crystal, system, functional, remark, "infrared intensity (per cell, field normal to the surface) [km/mol]"
OH-terminated α-cristobalite SiO2(101) with 4.9 single Si-OH groups per nm², "band of the bend of CH bonded to two C and Ir (the 6th highest in wavenumber of 8 such; one mode per cell) at the reacting site after the step O-H* + Ir(EtCp)(cod) → O-Ir(cod)* + EtCpH (cod = 1,5-cyclooctadiene), 1.6 nm² supercell", GGA-PBEsol, not checked against measurements; another conformer than in r2SCAN+rVV10; the product may have lower forms, 13